{"formula": "AgInSeTe", "sg": "#24", "case": "ε_biax = -2.4% in the (001) plane", "xc": "PET-OMAD-S (machine-learned potential)", "energy relative to the unstrained cell [meV/atom]": 4.232, "mean in-plane stress, positive in tension [GPa]": -0.942}
{"formula": "AlGaNP", "sg": "#26", "case": "+1.5% biaxial strain parallel to (001), zero out-of-plane strain", "xc": "DFT-PBEsol", "energy relative to the unstrained cell [meV/atom]": 5.707, "mean in-plane stress, positive in tension [GPa]": 4.000}